Calculated properties

According to Meep, on r2SCAN, rhombohedral CoFe6Ge [R-3m] has a polarization extinction ratio (PER) of the wire grid at 193 nm of 19.8 dB and a transmission of the wire grid at 193 nm of 27 %.
According to DFT-r2SCAN, monoclinic SnHgCu2Te3Se [Cm] has a cell volume per atom of 28.8 Å³ per atom.
According to r2SCAN+rVV10, tetragonal AlMg2CuTe4 [I-42m] has a theoretical band gap Eg of 1.95 eV.
According to Boltzmann equation in r2SCAN+U, cubic Sc2MnO4 [Fd-3m] has a wave-like tunneling fraction of the lattice thermal conductivity at 300 K from the Boltzmann transport equation with r2SCAN+U of 3.00 % and a mean relative phonon linewidth at 300 K (BTE, r2SCAN+U) of 1.40 %.
At the DFT-r2SCAN level, trigonal Zn2SrN2 [P-3m1] shows a lattice thermal conductivity along the a axis at 300 K from the Boltzmann transport equation with r2SCAN of 8.43 W m-1 K-1, a κph(300 K) parallel to b from the Peierls–Boltzmann equation at the r²SCAN level of 8.43 W m-1 K-1, a r2SCAN BTE lattice thermal conductivity along c at 300 K of 8.93 W m-1 K-1, a phonon mean-free-path at a normalised accumulated thermal conductivity of 0.5 at 300 K (Peierls–Boltzmann equation, r²SCAN) of 31.0 nm, a direction-averaged phonon thermal conductivity of the isotopically pure crystal at 300 K from the Boltzmann transport equation with r2SCAN of 8.80 W m-1 K-1 and a fractional four-phonon contribution to the inverse lifetime of heat-carrying phonons at 300 K from Boltzmann transport theory at the r2SCAN level of 7.3 %.
At the r2SCAN+rVV10 level, Dion–Jacobson layered perovskite Nb2LaCsO7 shows a G of 50 GPa and a Young's modulus of 125 GPa.
According to rev-vdW-DF2, orthorhombic silicon monosulfide [Cmc2_1] has a cell volume per atom of 22.1 Å³ per atom.
At the r2SCAN+rVV10 level, tetragonal Cd2HgMgTe4(101) surface [I-42m] shows a surface energy γ of 0.48 J/m2.